r2SCAN shifted to the HSE06 gap with spin–orbit coupling predicts that AgInSnTe₄ (I4̄, tetragonal) has a theoretical energy difference ΔE (absorption onset minus band gap) of 0.12 eV, a photon energy at which the direct absorption coefficient reaches 10 μm⁻¹ of 1.78 eV, an optical absorption coefficient for vertical transitions at a wavelength of 589 nm of 27 per μm and a maximum theoretical PV efficiency for a 0.5-micrometer-thick absorber (direct absorption only) of 28.9 %.

r2SCAN meta-GGA gives Mg₁₄CrCu (Amm2, orthorhombic) a Bader partial charge averaged over Cr sites of -3.22 e and a Bader partial charge averaged over Cu sites of -3.32 e.

r2SCAN meta-GGA predicts that K₂Al₂Sb₂O₇ (P3̄m1, trigonal) has a dE_g/dP of -55.4 meV/GPa, a theoretical volumetric deformation potential of the energy gap of 2.47 eV, a theoretical slope of the minimum direct gap vs. ln(V/V_0) of 1.23 eV and an incompressibility K of 44.6 GPa.

r2SCAN meta-GGA predicts that TaNi₃Pt₄ (I4/mmm, tetragonal) has a relative change in magnetic moment per unit volumetric strain, (dM/M)/(dV/V) of 2.40 and an incompressibility K of 237 GPa.